We ran r²SCAN on the Zn-decorated Σ3(111)/[1-10] coherent twin GB in fcc-Rh (dopant on Rh site, 1.33 dopant atoms/nm²) and found that its shortest Zn-Rh distance is 2.69 Å, its Bader charge of the Zn solute is 0.51 e and its expansion normal to the boundary, relative to the clean one is 0.00 Å.